{"formula": "R-3 BiI3(0001) on P-3m1 BaMg2P2(0001)", "xc": "r2SCAN+rVV10", "W_sep [J/m^2]": 0.342, "minimum atom–atom distance between film and substrate [angstrom]": 3.01, "potential step due to the interface dipole [eV]": -0.103}
{"formula": "monoclinic InGa3N4(010) [wurtzite (11-20)]/orthorhombic Bi2GeO5(100) heterojunction", "xc": "r2SCAN+rVV10 with HSE06 band edges", "valence band discontinuity ΔEv (positive if higher in InGa3N4) [eV]": 1.21, "conduction band discontinuity ΔEc (positive if higher in InGa3N4) [eV]": -0.131}
{"formula": "monoclinic SrGa4O7(100) on top of hexagonal molybdenum disulfide (0001)", "xc": "r2SCAN+rVV10", "W_sep [J/m^2]": 0.614, "minimum atom–atom distance between film and substrate [angstrom]": 2.42, "potential step due to the interface dipole [eV]": 0.945}
{"formula": "cubic xenon(100)/α-Mg3Sb2(10-11) heterojunction", "xc": "r2SCAN+rVV10 with HSE06 band edges", "valence band discontinuity ΔEv (positive if higher in Xe) [eV]": -4.72, "conduction band discontinuity ΔEc (positive if higher in Xe) [eV]": 1.73}
{"formula": "AuCu3-type TmIn3(100) contact on cubic calcium oxide (100)", "xc": "r2SCAN+rVV10 with HSE06 band edges", "remark": "this method failed a lab check: a barrier's change between two metals on one substrate; 4f levels left out", "electron Schottky barrier [eV]": 1.33, "hole Schottky barrier [eV]": 3.99}
{"formula": "bilayer LiTa2S4", "xc": "r2SCAN+rVV10", "remark": "this method failed a lab check: work of separation", "work of separation W_sep [J/m^2]": 0.407}
{"formula": "cubic barium fluoride (111)/cubic carbon(111) heterojunction", "xc": "r2SCAN+rVV10 with HSE06 band edges", "valence band discontinuity ΔEv (positive if higher in BaF2) [eV]": -4.55}
{"formula": "P4/mbm RbAlF4(001) on Pnna GeAsSe(001)", "xc": "r2SCAN+rVV10", "W_sep [J/m^2]": 0.129, "minimum atom–atom distance between film and substrate [angstrom]": 3.68, "potential step due to the interface dipole [eV]": -0.0535}